rhombohedral YScCSe (11-20) (R3m), film 8.9 angstroms in thickness / HISS / ionisation energy 4.34 eV
RhAg5Au3 (Imm2) / PET-OMat-S (machine-learned potential) / mean atomic volume 17.4 Å³/atom
monoclinic BaNpP2O8 (C2/c), neutral O-site vacancy (site 4 of 4), 48-atom supercell / DFT-HSE06 / calculated width of the largest electronic gap close to EF 2.723 eV / calculated HOMO-LUMO energy gap ΔEHL 2.723 eV / total spin magnetic moment of the cell 12 μB / maximum spin magnetic moment on a single atom 2.659 μB
A15 Mo3Ge (Pm-3n), Y substituting for Mo, 1 in 24 / DFT-r2SCAN / DOS within ~0.4 eV of EF 0.478 states/eV per atom
RuCo2Rh6 (Immm) / MACE-MPA-0 (machine-learned potential) / polycrystalline shear modulus in the Voigt-Reuss-Hill approximation 136.6 GPa / polycrystalline Young's modulus (Hill) 349.0 GPa / highest Γ-point phonon frequency of the simulation cell 204.5 cm^-1 / energy of mixing ΔE_mix (reference states: RuRh8 and RuCo8, both in space group I4/mmm) 48.33 meV/atom / Poisson's ratio νH in the Hill approximation 0.277 / vL (polycrystal) 6.256 km s⁻¹
Sr3Ga2O6 (I4/mmm), (101) surface, 3.8 Å film / SevenNet-l3i5 (machine-learned potential) / surface energy per unit area 0.73 J m⁻²
tetragonal Fr2AgAuCl6 (100) (I4/mmm), film 3.6 angstroms in thickness / DFT-HSE06 / calculated minimum direct energy gap 2.560 eV
orthorhombic Sr2Ag4SbAs3 (C222) / DFT (LDA) / DOS within ~0.4 eV of EF 0.250 states/eV per atom
tetragonal TlHF2 (100) (I4/mcm), film 8.8 angstroms in thickness / DFT-HSE06 / calculated VBM–CBM gap 4.95 eV
Si5Ge4Sn (C2) / DFT-HSE06 / calculated width of the largest electronic gap close to EF 0.930 eV / calculated HOMO-LUMO energy gap ΔEHL 0.930 eV
orthorhombic Ca2AgSi3 (Fmmm), As substitutional on Si (site 2 of 2), substitution level 1/12 / r2SCAN-L (remark: doubtful: it includes the strain energy of another functional's geometry) / substitutional energy -0.21 eV
rhombohedral HfTa2Nb2C5 (R-3m) / DFT-PBEsol / DOS within ~0.4 eV of EF 0.294 states/eV per atom